DFT results

compound	space group	case	functional	remark	result
A-La2O3	-	Ge_La–N_O center, charge +2, at a 4-fold site of O, C1 symmetry, local vibrational mode: the 3rd highest of 3 found about its light atoms	PBEsol at r²SCAN's lattice	its lab check passed, but had no case like this; further local modes may be missing	harmonic frequency 619 1/cm
hydroxylated α-cristobalite SiO2(101) (single silanols, 4.9 OH/nm²)	-	band of the rock of CH3 bonded to O (4 modes per cell) at the reacting site after the step O-H* + Si(nPr)(OMe)3 → O-Si(nPr)(OMe)2* + MeOH, 1.6 nm² cell	r²SCAN+rVV10	such values missed their lab check in r2SCAN+rVV10; the product may have lower forms	intensity-weighted mean harmonic frequency 1204 1/cm; harmonic freq. (deuterated, H → D) 932 1/cm
otherwise hydrogen-saturated 2×1 silicon (001) surface	-	band of the twist of SiH2 bonded to two Si (one mode per cell) at the reacting site before the step Cl* + H* → HCl(g) (with both atoms from the first of two neighbouring top atoms that aren't dimerised (SiH-Cl and SiH-H); each site atom also has an outer H), 2.4 nm² cell	PBEsol	-	harmonic vibrational frequency 577 1/cm
hydroxylated m-HfO2(-111) with 2.3 terminal and 2.3 bridging OH groups per nm²	-	band of the rock of CH3 bonded to O (6 modes per cell) at the reacting site after the step O-H* + Hf(OMe)4 → O-Hf(OMe)3* + MeOH, 1.3 nm² cell	r²SCAN+rVV10	such values missed their lab check in r2SCAN+rVV10; the product may have lower forms	intensity-weighted mean harmonic frequency 1197 1/cm; harmonic freq. (deuterated, H → D) 931 1/cm
wurtzite GaN	P63mc	O on N's site, charge +1, C3v symmetry, local vibrational mode: the highest of 2, 2-fold degenerate, in a phonon gap	PBEsol at r²SCAN's lattice	its lab check passed, but had no case like this	harmonic frequency 417 1/cm
(0001)-oriented β-Si3N4 with 6.0 NH2 and 6.0 NH surface species per nm²	-	band of the scissor of CH2 bonded to two C (one mode per cell) at the reacting site after the step N-H* + Si(nPr)Cl3 → N-Si(nPr)Cl2* + HCl, 1.5 nm² cell	rev-vdW-DF2	such values missed their lab check in r2SCAN+rVV10; the product may have lower forms	harmonic vibrational frequency 1427 1/cm
2H-MoS2	-	O_S–H_i center, 2H polytype, at the measured lattice, charge +1, C3v symmetry, local vibrational mode: the highest of 3, mainly a stretch of O-H	PBEsol	-	harmonic frequency 3460 1/cm
monoclinic Ga2O3	-	Ca_Ga–H_i center, charge 0, at a 6-fold site of Ga, C1 symmetry, local vibrational mode: the 3rd highest of 3, a bend or wag of H across its bond to O	PBEsol at r²SCAN's lattice	-	harmonic vibrational frequency (80-site supercell, single k-point) 997 1/cm
clean Si0.5Ge0.5(001)-2×1	-	band of the bend of SiH bonded to two Cl and Si (the higher in wavenumber of 2 such; one mode per cell) at the reacting site after the step SiH2Cl2(g) → SiHCl2* + H* (at the two atoms of one dimer (bare Si and bare Si)), 2.5 nm² cell	r²SCAN+rVV10	the product may have lower forms	harmonic vibrational frequency 779 1/cm
H–Ge(100)(2×1) with one Ge–H bond per dimer atom	-	band of the Ge-H stretch of GeH bonded to three Ge (one mode per cell) at the reacting site before the step Ge-H* + SiMe3(NMe2) → Ge-NMe2* + SiHMe3, 1.3 nm² cell	rev-vdW-DF2	-	harmonic vibrational frequency 1965 1/cm
gaseous ReI2⁻	-	quintet, anion of: rhenium diiodide	ωB97X-D3(BJ)	-	harmonic wave number ν̃ of vibration 1 of 4 in order of increasing energy 48 1/cm; harmonic wave number ν̃ of vibration 2 of 4 in order of increasing energy 48 1/cm; harmonic wave number ν̃ of vibration 3 of 4 in order of increasing energy 159 1/cm; harmonic wave number ν̃ of vibration 4 of 4 in order of increasing energy 218 1/cm
ZnGaInO4	P2/m	Si_Ga–v_Zn center, Ga and Zn ordered in rows, charge -1, C1 symmetry, local vibrational mode: the 2nd highest of 4, mainly a stretch of O-Si	r²SCAN	its lab check passed, but had no case like this	harmonic frequency 870 1/cm; harmonic wavenumber for ²⁸Si → ³⁰Si isotopic substitution at the Si atom of the defect 860 1/cm; harmonic vibrational frequency with ¹⁸O substituted for ¹⁶O at an O site 1.65 Å from the defect Si atom 846 1/cm